Computed values

| formula | space group | case | theory | result |
|---|---|---|---|---|
| YSc2 | Cmcm | - | r2SCAN | real relative permittivity (n² − k²) at 633 nm -0.88; imaginary part of the dielectric constant at a wavelength of 633 nm 20 |
| Zr2Ni2SnSb | I-42d | 121Sb Mössbauer spectrum | r2SCAN | Sb IS vs. InSb 2.71 mm/s; Sb Mössbauer quadrupole coupling constant e²qQ -0.57 mm/s; main component Vzz of the EFG tensor at Sb 1.30 ×10²¹ V/m²; asymmetry parameter η of the Sb EFG tensor 0.00 |